First-principles data

Calculations on SnIrMn (F4̄3m, no. 216) with r2SCAN meta-GGA yield a density of 10.52 g/cm³, an energy above competing phases of 24 meV/atom, a cohesive energy of 4.87 eV/atom and a states at Fermi level of 0.42 per eV per atom.
Calculations on the Ru₂TiLa₆N₉ (130) surface (Immm, no. 71) with r2SCAN meta-GGA yield a surface energy of 1.2 J/m2.
Calculations on Cu₃GeS₄ (I4̄2m, no. 121) with r2SCAN+rVV10 yield a formation energy of -0.4 eV/atom.
With r2SCAN meta-GGA, we obtain for TiN₂ (I4/mmm, no. 139) a density of 3.86 g/cm³, an energy above competing phases of 152 meV/atom, a cohesive energy of 5.93 eV/atom and a states at Fermi level of 0.52 per eV per atom.